Q: What does r2SCAN give for N6TaTi5 in C2/m?
A: The mean Bader charge on titanium atoms is 1.80 e, the mean Bader charge on tantalum atoms is 2.15 e and the mean Bader charge on nitrogen atoms is -1.86 e.

Q: What does r2SCAN+U give for Na2NiCl2F2 in C2/m?
A: The mean Bader charge on sodium atoms is 0.90 e, the mean Bader charge on nickel atoms is 1.32 e, the mean Bader charge on chlorine atoms is -0.73 e and the mean Bader charge on fluorine atoms is -0.83 e.

Q: What does r2SCAN give for Ga2Th in I4_1/amd?
A: The mean Bader charge on thorium atoms is 1.58 e and the mean Bader charge on gallium atoms is -0.79 e.

Task: estimate the r2SCAN result for F10OSb2Tl2 in P2/c.
Answer: mean Bader charge on thallium atoms 0.94 e, mean Bader charge on antimony atoms 3.35 e, mean Bader charge on oxygen atoms -1.25 e and mean Bader charge on fluorine atoms -0.73 e